DFT results

| Compound | Space group | System | Method | Remark | Result |
|---|---|---|---|---|---|
| ordered In₀.₅Ga₀.₅Sb | Pm | S_Sb defect (site 5 of 6), on 1 of 12 sublattice sites | DFT (r2SCAN) | doubtful | ΔE_sub -0.38 eV |
| ScPtAg | P4/nmm | - | DFT (r2SCAN) | - | V/N 18.0 Å³/atom |